Simulation summary

## trigonal Nb3TeCl7 (No. 164)
HISS results
m_e*: 4.20 mₑ

## Sr3B2O6 (R-3c)
B3LYP results
computed maximum gap around the Fermi energy: 6.587 eV
computed highest occupied to lowest unoccupied eigenvalue gap: 6.587 eV

## GaBNP (C2/m), sheet, 1 layer
DFT (LDA) results
computed direct gap E_g,dir: 2.339 eV

## tetragonal RhPd8(110) surface (No. 139), 5.8 Å thin film
DFT-PBEsol results
workfunction: 5.22 eV

## trigonal MnRh3Ga2 (No. 164)
DFT-r2SCAN results
remark: doubtful: it includes the strain energy of another functional's geometry
ΔE_f: -0.73 eV per atom

## tetragonal InSn3Te4 (No. 123), lead incorporated on the tin sublattice (site 1 of 2), substituted fraction x = 1/12
DFT-r2SCAN results
substitutional energy: -0.44 eV

## SnGe5Te6 (Pm), neutral Ge vacancy (site 3 of 3), 24-atom cell
DFT-r2SCAN results
mean outward relaxation of the nearest neighbours around the defect: 0.069 angstrom
largest host-atom relaxation distance: 0.212 angstrom

## Sc6Ru5Sn (Immm)
r²SCAN+D3(BJ) results
density of states within about 0.4 eV of the Fermi energy: 0.388 states/eV per atom

## SnGe5 (Pmm2), P substituting for Ge (site 4 of 7), 1 in 20
DFT-r2SCAN results
a-axis length: 4.151 angstrom
b-axis lattice constant: 12.36 angstrom
cell length c: 5.802 angstrom
doped-site bond distance d_avg, averaged over the 4 nearest neighbours: 2.438 angstrom
atomic volume change ΔΩ/Ω_0: 0.098 %

## MgHfBi (P4/nmm), (100) surface, 8.7 Å film
r²SCAN+SOC results
workfunction: 3.95 eV

## tetragonal ordered Hf0.5Ti0.5O2 (No. 109)
DFT-r2SCAN results
ρ: 7.032 g/cm^3
average nearest-neighbor distance: 1.972 angstrom
a-axis length: 6.667 angstrom
cell length c: 6.171 angstrom
mean Ti–neighbor distance (6 nearest neighbors): 1.981 angstrom
expt.: Hf0.5Ti0.5O2 (Pbcn): density 7.21 g/cm³

## NiAu2, slab cut parallel to the (001) plane, film thickness ~13 Å
DFT-HSE06 results
density of states within about 0.2 eV of the Fermi energy: 0.263 states/eV per atom
spin polarization P close to the Fermi level: -5.51 %
largest single-site spin moment (m_max): 0.996 μ_B